Calculations on an O atom (bonded to 1 Ga and 3 Zn; 3.90 Å from the defect) at interstitial H (charge +1; as a hydroxyl; nearest metals Zn at 2.5 Å, Zn at 2.5 Å, Zn at 2.5 Å, In at 2.6 Å and Zn at 3.1 Å) in amorphous indium gallium zinc oxide with an atomic ratio of In:Ga:Zn = 1:3:6 with DFT (r2SCAN) (remark: not checked against measurements; a learned potential made the glass; without the cell's charged background, about 0.2 eV higher per unit of positive charge; with the core hole its sign may differ) yield an O 1s binding energy shift without final-state effects, relative to the O average in the defect-free film of -0.08 eV and an initial-state ΔBE(O 1s) vs. the same atom without the defect of -0.07 eV.
With B3LYP-D4/C-PCM, we obtain for the fourth transition state in the aqueous cleavage of the Si-O bond of SiF3-OB(OH)3⁻ (a cluster model of borosilicate glass) by H3PO4 (3 further explicit waters, etchant at 1 mol/L, associative path; at this point: 2 H transfers) a d(Si–O) for the bond to the leaving group of 1.846 Å and an imaginary frequency magnitude of 591 1/cm.
Calculations on the F-adatom defect on free-standing monolayer SnS in the puckered phase with r2SCAN+rVV10 (remark: not checked against measurements) yield a zero-charge defect formation energy, F<sub>2</sub> gas reservoir of -2.39 eV.
Calculations on the fluorine interstitial neighboring the hydrogen interstitial in α-quartz SiO<sub>2</sub> (space group P3<sub>2</sub>21, no. 154) (charge -1, spin 1/2, about C1 symmetry, nucleus: O with 2 Si at 1.57 to 1.68 Å, 2.43 Å from the atom with the most spin) with hybrid DFT (HSE06) (remark: this charge is never the stable one) yield a ¹⁷O isotropic hyperfine coupling constant of -6.90 MHz, a ¹⁷O dipolar hyperfine coupling T (A∥ = a<sub>iso</sub> + 2T) of -7.99 MHz, a ¹⁷O NQCC of -5.29 MHz, a η<sub>EFG</sub> of 0.73, a spin density integrated over the atom's Voronoi cell of 0.042 electrons and a N<sub>s</sub>↑ − N<sub>s</sub>↓ in the atom's PAW sphere of 0.001 electrons.
Calculations on the reaction [C4H4N]* + Ru(tmm)(CO)3 → [C4H4N]Ru(tmm)(CO)2* + CO (Ru(tmm)(CO)3 = tricarbonyl(trimethylenemethane)ruthenium) at a full inhibitor layer of pyrrole (bound by pyrrole → C4H4N* + ½ H2; 3.9 per nm²), less one molecule per cell, on clean TiN(100) (surface cell area 1.78 nm²) with r2SCAN+rVV10 (remark: not checked against measurements) yield a reaction energy with the products still adsorbed, referenced to the separated reactants of 0.33 eV and a ΔE<sub>rxn</sub> (separated reactants → separated products) of 0.02 eV.
With rev-vdW-DF2, we obtain for CH3NC(CH3)N adsorbed on Cu(111) an adsorbate net charge from Bader charge analysis of -0.82 e, a change in work function due to adsorption of one adsorbate per 0.9 nm² of -0.96 eV and a maximum harmonic vibrational wavenumber of the adsorbate of 3061 1/cm.
Calculations on the tantalum interstitial in tetragonal WSi<sub>2</sub> (space group I4/mmm, no. 139) with DFT (r2SCAN) (remark: not checked against measurements; may not be converged with the cell's size; it pushes an atom of W off its site) yield an impurity formation energy of Ta with μ_Ta = E<sub>bulk</sub>(Ta) of 8.11 eV.
Calculations on atomic H adsorbed on Ru(10-11) with RPBE//rev-vdW-DF2 (remark: the same calculation in rev-vdW-DF2 missed its lab check) yield a ΔE<sub>form</sub>, H<sub>2</sub>(g) reference of -0.53 eV.
Calculations on a substitutional boron atom neighboring the manganese interstitial in Si (charge +1, spin 5/2, about C3v symmetry, nucleus: Mn with 1 B at 2.21 Å and 9 Si at 2.48 to 2.82 Å, part of the defect and with the most spin) with hybrid DFT (HSE06) (remark: transition-metal guests' couplings missed their lab check; the orbital term is left out, and may be large) yield a lowest-magnitude ⁵⁵Mn principal HFCC A<sub>ii</sub> of -90.2 MHz, a principal value of A(⁵⁵Mn) with the second-largest magnitude of -90.2 MHz, a ⁵⁵Mn hyperfine matrix eigenvalue with the largest absolute value of -91.6 MHz and a core-polarization (CP) term of the ⁵⁵Mn isotropic HFCC of -203 MHz.
Calculations on the gas-phase ion-pair formation e⁻ + InMe(dmp) → In(dmp)⁺ + CH3⁻ + e⁻ (dmp: 3-dimethylaminopropyl) with ωB97M-V//ωB97X-D3(BJ) (remark: not checked against measurements) yield a thermodynamic threshold energy at 0 K of 7.59 eV.
With r2SCAN ΔSCF on r2SCAN+rVV10 geometries, we obtain for a surface Ge atom (bonded to 2 Si and Ge, and to Si of the adsorbate; 0.5 Å below the adsorbate-free surface's top heavy atom) beside reacted SiH2I2 (split into H2ISi (on Ge and Si) and I (on Si)) on bare Si0.5Ge0.5(100), with buckled dimers (p(2×2)) (coverage 0.82 per nm²) (remark: its lab check passed, but had no case like this; one random arrangement of the alloy; a 3p hole stands in for the 3d one; other products may be lower) an E<sub>B</sub>(Ge 3d5/2) (adsorbate-free surface E<sub>vac</sub> = 0, calibrated to one experimental line) of 34.23 eV, a Ge 3d5/2 binding energy shift relative to the substrate peak of 0.31 eV, a Ge 3d5/2 initial-state shift vs. the substrate line of 0.25 eV and a final-state contribution to the Ge 3d5/2 core-level shift relative to the substrate peak of 0.06 eV.
With TASK on r2SCAN geometries, we obtain for 3C-SiC (F-43m) with In on 0.926% of the C sites (4.5×10²⁰ cm⁻³) (periodic array of neutral dopants, at the undoped r2SCAN lattice, no spin-orbit coupling) (remark: not checked against measurements) a calculated doping-induced band gap change between the host-like band edges of 0.071 eV.
With PBEsol + transition-state theory with r2SCAN vibrations, we obtain for Al_Ni–V_Ni defect complex in orthorhombic Ni<sub>5</sub>Al<sub>3</sub> (space group Cmmm, no. 65) (with b the longer of the a and b axes) (remark: the same calculation in r2SCAN missed its lab check on diffusion in compounds) a log10 of the defect diffusion coefficient along the c axis in cm²/s at 300 °C of -18.4.
Calculations on AlN in the flat-layer P6_3/mmc-type hexagonal structure (planarity imposed), with Ca on 4.17% and Ti on 4.17% of cation sites (unstressed, disorder represented by a single Al<sub>44</sub>Ca<sub>2</sub>Ti<sub>2</sub>N<sub>48</sub> quasirandom cell) with r2SCAN+rVV10 (remark: not checked against measurements) yield a cell length a of 3.326 Å and a c-axis length of 4.177 Å.
With hybrid DFT (HSE06), we obtain for a substitutional chlorine impurity (Cl_O) in amorphous Ga<sub>2</sub>O<sub>3</sub> (site: O, original bonds: O–Ga 1.90 Å, O–Ga 1.90 Å, O–Ga 1.98 Å) (remark: a learned potential made the glass; not checked against measurements; one site in one model) an E<sub>CBM</sub> - E(+/-) of -0.23 eV.
With ωB97X-D3(BJ), we obtain for gaseous Hf(SiMe3)Cl3⁻ (doublet, anion of: trichloro(trimethylsilyl)hafnium) a zero-point vibrational energy (ZPVE) of 3.100 eV.
With DD-PBE0 on HSE06 geometries, we obtain for oxygen-site chlorine in monoclinic ZrO<sub>2</sub> (space group P2<sub>1</sub>/c, no. 14) (charge 0, spin 1/2, on the O site with 3 Zr at a mean 2.09 Å, about C1 symmetry, nucleus: Zr with 7 O at 2.06 to 2.28 Å, 3.12 Å from the atom with the most spin) (remark: hardly checked against measurements for such a metal; much of the isotropic part may be the PAW potential's error; the isotropic part is numerically unsure by about 3 MHz; the orbital term is left out, and may be large; the isotropic part lacks core polarization) a ⁹¹Zr Fermi contact term A<sub>iso</sub> of 32.0 MHz.
Calculations on an O atom (bonded to 1 Ga and 2 Zn at 1.83 to 1.95 Å) (the lower in coupling of 2 such) in amorphous InGaZnO4 (cooled at 3 K/ps) (defect-free, quenched sample 2) with LAK on r2SCAN geometries (remark: such values missed their lab check; a learned potential made the glass) yield an oxygen-17 quadrupolar coupling C_Q of 4.36 MHz.
With RPBE//rev-vdW-DF2, we obtain for the reaction Rh(cyclo[CH2CHCHCHCHCH])(MeCp)* → Rh(MeCp)* + cyclo[CH2CHCHCHCHCH]* on Rh(211) (remark: this method puts whole depositions too far uphill; a bond is so stretched that an adsorbate may be little more than its pieces) a reaction energy for separately adsorbed reactants and products of -0.58 eV.
Calculations on loss of one I atom from adsorbed SiBrI<sub>3</sub> to the surface, forming SiBrI<sub>2</sub>* and I*, on Si-terminated TiSi<sub>2</sub> (C54) (111) with optB88-vdW//rev-vdW-DF2 (remark: not checked against measurements) yield a reaction energy for separately adsorbed reactants and products of -1.19 eV.
With ωB97M-V//PBE0-D3(BJ) in PySCF, we obtain for the gas-phase reaction Al(EtCp)(CH3)2 → Al(EtCp)(CH3) + CH3 (remark: not checked against measurements) an enthalpy change for the reaction at 298 K of 334.2 kJ mol⁻¹.
With hybrid DFT (HSE06), we obtain for a near-interfacial H_i defect in a heterostructure of HfO<sub>2</sub>/SiO<sub>2</sub> on Si<sub>0.75</sub>Ge<sub>0.25</sub>(001) epitaxially strained to Si (in Si<sub>0.75</sub>Ge<sub>0.25</sub>, 6.6 Å from the lower Si<sub>0.75</sub>Ge<sub>0.25</sub>(001)/SiO<sub>2</sub> interface (no. 4), bonded to 2 Si for q = +1 and 1 Si for q = -1) (remark: one site in one model; this method missed its lab check; includes rebonding) a ΔQ between the relaxed geometries of charge states +1 and -1 of 5.9 amu^½ Å.
Calculations on gaseous Ta(NEt)H3 with PBE0-D3(BJ) yield a μ of 0.29 D, an energy of the highest-lying occupied molecular orbital of -7.75 eV, a calculated ε<sub>LUMO</sub> − ε<sub>HOMO</sub> of 5.93 eV, a zero point energy of 237.7 kJ mol⁻¹, a standard molar entropy at 298 K of 348 J/(mol K) and a harmonic frequency of the strongest IR band of 1826 1/cm.
With r2SCAN+rVV10//rev-vdW-DF2, we obtain for the dissociation of CHCHC* into C<sub>2</sub>H<sub>2</sub>* and C* on Mo/N-terminated β-Mo<sub>2</sub>N(001) (remark: the same calculation in rev-vdW-DF2 missed its lab check; the surface itself rearranges) an E<sub>a</sub> from the adsorbed reactant of 0.53 eV.